Calculated properties

| Formula | Symmetry | Case | Functional | Enthalpy of formation [eV atom⁻¹] | experiment |
|---|---|---|---|---|---|
| K2MgSiS4 | C2 | - | HSEsol | -1.29 | - |
| RbVNiAs2 | P4/nmm | - | r²SCAN | -0.50 | - |
| CaAgAs | P-62m | - | r2SCAN+rVV10 | -0.91 | - |
| NdCu2Si2 | I4/mmm | - | r²SCAN | -0.63 | - |
| NaSn2Cl5 | I4/mcm | - | r2SCAN+rVV10 | -1.41 | - |
| KSrH3 | P4/nmm | - | PBE | -0.35 | - |
| Rb3OI | P6_3/mmc | - | PBE | -1.20 | - |
| RbFeF4 | Pbcm | - | r2SCAN+U | -2.84 | - |
| MnCoGa2 | I4/mmm | - | PBE | -0.13 | - |
| BaCO3 | R3m | spin-paired calculation | r²SCAN | -2.43 | BaCO3 (witherite, Pnma): formation enthalpy -1218.8 kJ/mol (298.15 K) |
| ZrTiB2 | Pmn2_1 | - | r²SCAN | -0.77 | - |
| inverse Heusler Mn2NiGa | F-43m | - | r²SCAN | -0.26 | - |
| LiMnFeO4 | Cm | - | r2SCAN+U | -1.91 | - |
| MgMnTe2 | P-4m2 | - | r2SCAN+rVV10 | -0.78 | - |
| SrAu3Ge | P4/nmm | - | r²SCAN | -0.56 | - |
| KLaCrOsO6 | F-43m | - | r²SCAN | -2.28 | - |
| LaHf3N5 | Cm | - | PBEsol | -1.62 | - |
| MnGaCrO5 | Cc | - | r2SCAN+U | -2.06 | - |
| TeOF2 | Pnma | - | r2SCAN+rVV10 | -1.85 | - |
| AcI3 | P6_3/m | - | r²SCAN | -1.85 | - |
| BaCrO3 | P6_3/mmc | - | r2SCAN+rVV10 | -2.69 | - |
| Mn2NbSn | Fm-3m | - | r²SCAN | -0.12 | - |
| YU2S2 | P-3m1 | - | r²SCAN | -1.35 | - |
| RhBi3 | Pnma | - | r²SCAN | -0.12 | - |
| Cs2CeF6 | P-3m1 | - | PBE | -3.37 | - |
| BaAuCd | P6_3/mmc | - | r²SCAN | -0.61 | - |
| Sr2YRuO6 | P1 | - | r²SCAN | -2.66 | - |
| BeSO4 | Pc | - | PBE | -1.81 | BeSO4 (α, I-4): formation enthalpy -288.05 kcal/mol (298 K) |
| GdPt4Tl | F-43m | - | r²SCAN | -0.78 | - |
| Bi2FeGaO6 | C2/m | - | r2SCAN+U | -1.63 | - |
| Ti7C4O6 | R-3m | - | r2SCAN+rVV10 | -2.13 | - |
| BiVO4 | R3 | - | PBE | -1.85 | - |